With r²SCAN shifted to the HSE06 gap, we obtain for Cr1 K1 O6 Te1 (P312) a refractive index at 589 nm (E ⊥ c) of 2.21 and a real part of the refractive index for E ∥ c at 589 nm of 1.97.
Calculations on YbO(OH) (P21/m) with r²SCAN shifted to the HSE06 gap yield an index of refraction at 589 nm for light polarized perpendicular to the ab-plane of 1.78, a refractive index for 589 nm light polarised parallel to the b-axis of 1.83 and a RI at 589 nm (along a) of 1.85.
Calculations on As1 Rb1 Sr1 (P4/nmm) with r²SCAN+rVV10 shifted to the HSE06 gap yield a refractive index at 589 nm (E ⊥ c) of 2.92 and a real part of the refractive index for E ∥ c at 589 nm of 2.82.
With r²SCAN+U shifted to the HSE06 gap, we obtain for Ag1 Cl6 Mn1 V1 (P-31c) a refractive index at 589 nm (E ⊥ c) of 2.03 and a real part of the refractive index for E ∥ c at 589 nm of 2.00.